According to DFT (r2SCAN), ordered YSb<sub>0.2</sub>P<sub>0.8</sub> (R-3m) has a ΔH<sub>f</sub> of -1.76 eV/atom.
According to DFT (r2SCAN), Mg<sub>8</sub>NiGa<sub>2</sub> (C2/m) (remark: metallic, and in good metals electrons carry most of the heat) has a K/μ of 1.89, a longitudinal wave speed c<sub>L</sub> of 5.33 km s⁻¹, a transverse elastic wave velocity v<sub>t</sub> of 2.97 km s⁻¹, a Debye velocity of 3.31 km s⁻¹, a Debye characteristic temperature of 367 K and a minimum phonon thermal conductivity of 0.87 W m⁻¹ K⁻¹.
At the r2SCAN shifted to the HSE06 gap level, TlCu(SeO<sub>4</sub>)<sub>2</sub> (R-3) shows a refractive index in the long-wavelength limit of 2.21, an electronic contribution to the dielectric constant of 4.86, a n(589 nm) of 2.36, an optical anisotropy Δn in the long-wavelength limit of 0.012, a birefringence at 589 nm of 0.084 and an absorption threshold for vertical transitions at α = 1 μm⁻¹ of 1.52 eV.
According to DFT (r2SCAN), Sr2TaN3 (Cmc21) has a ΔH<sub>f</sub> of -1.36 eV/atom.
At the DFT (r2SCAN) level, Y<sub>2</sub>ScAuC (P4/mmm) shows a ratio of absorption cross-section to particle volume for a small sphere suspended in water at wavelengths of 400 to 700 nm of 19 μm²/μm³ and a ratio of absorption cross-section to particle volume for a small sphere suspended in water at wavelengths of 700 to 1350 nm of 7.7 μm²/μm³.
According to DFT (r2SCAN), Ba<sub>2</sub>ScHO<sub>3</sub> (P4/nmm) has a ΔH<sub>f</sub> of -2.81 eV/atom.
At the DFT (r2SCAN) level, BaGaSi (P63/mmc) (remark: metallic, and in good metals electrons carry most of the heat) shows a K/μ of 1.24, a longitudinal wave speed c<sub>L</sub> of 4.79 km s⁻¹, a transverse elastic wave velocity v<sub>t</sub> of 2.99 km s⁻¹, a Debye velocity of 3.29 km s⁻¹, a Debye characteristic temperature of 328 K and a minimum phonon thermal conductivity of 0.67 W m⁻¹ K⁻¹.
According to DFT (r2SCAN), YN (P6<sub>3</sub>/mmc) has a hole effective mass m<sub>h</sub>* in the (001) plane of 1.1 m_0 and a hole effective mass along the c axis of 0.18 m_0.
According to r2SCAN+rVV10, Na<sub>3</sub>EuI<sub>6</sub> (C2) has a ΔE<sub>hull</sub> of 45 meV atom⁻¹, a cohesive energy of the solid of 2.87 eV/atom, a volumetric mass density of 4.30 g/cm³ and a formation energy per atom including spin-orbit coupling of -1.417 eV/atom.
According to r2SCAN+rVV10, C<sub>6</sub>H<sub>8</sub>Br<sub>2</sub>HgN<sub>2</sub> (P-1) has a G of 5.2 GPa, a tensile modulus of 13.6 GPa, a Poisson's ratio of 0.31, a volumetric mass density of 3.34 g/cm³, a bulk modulus B of 11.7 GPa and a universal elastic anisotropy (A<sub>U</sub>) of 3.0.
At the DFT (r2SCAN) level, Cu<sub>2</sub>Ti<sub>3</sub>P<sub>6</sub>TeO<sub>24</sub> (R3) shows a density of states effective mass for electrons of 21 m_0, an effective density of states in the conduction band at 300 K of 2.4e+21 per cm³, an energy separation to the next conduction band of 0.01 eV, a hole effective mass m<sub>h</sub>* of 44 m_0, an effective hole mass for density of states calculations of 28 m_0 and an effective density of states in the valence band at 300 K of 3.7e+21 per cm³.
According to DFT (r2SCAN), La<sub>2</sub>Ru (Pnma) has a Drude plasma energy ħΩ_p of 1.90 eV, a root-mean-square Fermi velocity of 3.12 ×10⁵ m/s, a figure of merit ρ<sub>0λ</sub> of 46.5 ×10⁻¹⁶ Ω m², an ω<sub>p</sub>,min of 1.59 eV, a highest plasma frequency ω<sub>p</sub> in any direction of 2.21 eV and a resistivity scaling figure of merit ρλ for the best axis of 35.8 ×10⁻¹⁶ Ω m².